Simulation summary

| Compound | Space group | System | Theory | Remark | Result |
|---|---|---|---|---|---|
| triclinic MnFe4Ga | No. 2 | gap: HSE06, wavelength: 193, period: 100, width: 30, height: 150 | an index that was given by hand | with an index that was given by hand | wire-grid extinction ratio at 193 nm 15.5 dB; wire-grid transmittance at 193 nm 27 %; film's refractive index n at 193 nm 1.31; film's extinction coefficient k at 193 nm 1.93 |
| cubic PoO2 | No. 225 | gap: HSE06, wavelength: 193, period: 100, width: 30, height: 150 | an index that was given by hand | with an index that was given by hand | wire-grid extinction ratio at 193 nm 28.6 dB; wire-grid transmittance at 193 nm 31 %; film's refractive index n at 193 nm 2.87; film's extinction coefficient k at 193 nm 2.50 |
| monoclinic Pb2Ti3O8 | No. 12 | - | Meep, on r²SCAN with the gap of HSE06 | - | wire-grid extinction ratio at 193 nm 35.2 dB; wire-grid transmittance at 193 nm 28 % |
| trigonal Ba3Si6O12N2 | No. 147 | - | Meep, on r²SCAN with the gap of HSE06 | - | wire-grid extinction ratio at 193 nm -0.1 dB; wire-grid transmittance at 193 nm 96 % |
| tetragonal AcIr2In2 | No. 139 | - | Meep, on r²SCAN+rVV10 | - | wire-grid extinction ratio at 193 nm 22.2 dB; wire-grid transmittance at 193 nm 29 % |
| cubic Sr2PrSbO6 | No. 225 | - | Meep, on r²SCAN with the gap of HSE06 | - | wire-grid extinction ratio at 193 nm 4.8 dB; wire-grid transmittance at 193 nm 67 % |
| NdRh6Sb4 | P-6m2 | - | Meep, on r²SCAN+rVV10 | - | wire-grid extinction ratio at 193 nm 24.3 dB; wire-grid transmittance at 193 nm 29 % |
| triclinic Li3Hf2V3O10 | No. 2 | gap: HSE06, wavelength: 193, period: 100, width: 30, height: 150 | Meep, on r²SCAN+U with the gap of HSE06 | - | wire-grid extinction ratio at 193 nm 9.2 dB; wire-grid transmittance at 193 nm 57 % |
| rhombohedral Fe3Se8 | No. 148 | - | Meep, on r²SCAN | - | wire-grid extinction ratio at 193 nm 28.8 dB; wire-grid transmittance at 193 nm 28 % |
| full-Heusler Co2FeGa | - | gap: HSE06, wavelength: 193, period: 100, width: 30, height: 150 | Meep, on r²SCAN | - | wire-grid extinction ratio at 193 nm 21.8 dB; wire-grid transmittance at 193 nm 27 % |
| triclinic V2Si2O7 | No. 2 | - | Meep, on r²SCAN+U with the gap of HSE06 | - | wire-grid extinction ratio at 193 nm 7.2 dB; wire-grid transmittance at 193 nm 64 % |
| triclinic Cu3ZnV4O14 | No. 1 | - | Meep, on r²SCAN+U with the gap of HSE06 | - | wire-grid extinction ratio at 193 nm 39.6 dB; wire-grid transmittance at 193 nm 28 % |
| YPd2Ga | Pnma | - | Meep, on r²SCAN | - | wire-grid extinction ratio at 193 nm 15.3 dB; wire-grid transmittance at 193 nm 26 % |
| orthorhombic Y3IrO7 | No. 63 | - | Meep, on r²SCAN with the gap of HSE06 | - | wire-grid extinction ratio at 193 nm 13.6 dB; wire-grid transmittance at 193 nm 44 % |
| tavorite LiV(PO4)F | - | - | Meep, on r²SCAN+U with the gap of HSE06 | - | wire-grid extinction ratio at 193 nm 3.6 dB; wire-grid transmittance at 193 nm 76 % |
| double perovskite LiLa2MoO6 | - | - | Meep, on r²SCAN+U with the gap of HSE06 | - | wire-grid extinction ratio at 193 nm 29.9 dB; wire-grid transmittance at 193 nm 28 % |
| orthorhombic Ti6MoCo5 | No. 71 | gap: HSE06, wavelength: 193, period: 100, width: 30, height: 300 | Meep, on r²SCAN | - | wire-grid extinction ratio at 193 nm 24.7 dB; wire-grid transmittance at 193 nm 17 % |
| SrAu2Ga2 | P4/nmm | - | Meep, on r²SCAN | - | wire-grid extinction ratio at 193 nm 15.1 dB; wire-grid transmittance at 193 nm 26 % |
| CdI2-type RhTe2 | - | - | Meep, on r²SCAN+D4 | - | wire-grid extinction ratio at 193 nm 18.5 dB; wire-grid transmittance at 193 nm 27 % |
| tetragonal Sr2MgMoO6 | No. 87 | - | Meep, on r²SCAN+U with the gap of HSE06 | - | wire-grid extinction ratio at 193 nm 8.5 dB; wire-grid transmittance at 193 nm 28 % |
| monoclinic Bi2(SO4)3 | No. 15 | - | Meep, on r²SCAN with the gap of HSE06 | - | wire-grid extinction ratio at 193 nm 13.3 dB; wire-grid transmittance at 193 nm 44 % |
| LiIn3Sb2Te2 | P-4m2 | - | Meep, on r²SCAN+rVV10 with the gap of HSE06 | - | wire-grid extinction ratio at 193 nm 16.0 dB; wire-grid transmittance at 193 nm 29 % |
| rhombohedral PtAg4 | No. 166 | - | Meep, on r²SCAN | - | wire-grid extinction ratio at 193 nm 11.3 dB; wire-grid transmittance at 193 nm 23 % |
| DyMnO3 | Pnma | - | Meep, on r²SCAN+U with the gap of HSE06 | - | wire-grid extinction ratio at 193 nm 19.3 dB; wire-grid transmittance at 193 nm 34 % |
| orthorhombic LiScGe2O6 | No. 61 | - | Meep, on r²SCAN with the gap of HSE06 | - | wire-grid extinction ratio at 193 nm 4.2 dB; wire-grid transmittance at 193 nm 76 % |
| rhombohedral Mg3Pd4Bi | No. 166 | - | Meep, on r²SCAN | - | wire-grid extinction ratio at 193 nm 12.8 dB; wire-grid transmittance at 193 nm 24 % |
| tetragonal Sc2BiO | No. 129 | - | Meep, on r²SCAN | - | wire-grid extinction ratio at 193 nm 15.1 dB; wire-grid transmittance at 193 nm 27 % |
| orthorhombic Pb3GeS4 | No. 31 | - | Meep, on r²SCAN+rVV10 with the gap of HSE06 | - | wire-grid extinction ratio at 193 nm 13.4 dB; wire-grid transmittance at 193 nm 27 % |
| tetragonal CaCu2Sc2O6 | No. 139 | - | Meep, on r²SCAN+U with the gap of HSE06 | - | wire-grid extinction ratio at 193 nm 33.6 dB; wire-grid transmittance at 193 nm 26 % |
| KCu2H3P2O8F2 | C2/m | - | Meep, on r²SCAN+U with the gap of HSE06 | - | wire-grid extinction ratio at 193 nm 3.1 dB; wire-grid transmittance at 193 nm 73 % |
| triclinic SbTe2Se6 | No. 2 | - | Meep, on r²SCAN+rVV10 with the gap of HSE06 | - | wire-grid extinction ratio at 193 nm 18.0 dB; wire-grid transmittance at 193 nm 26 % |
| orthorhombic TiV2O4 | No. 65 | - | Meep, on r²SCAN+rVV10 with the gap of HSE06 | - | wire-grid extinction ratio at 193 nm 8.3 dB; wire-grid transmittance at 193 nm 60 % |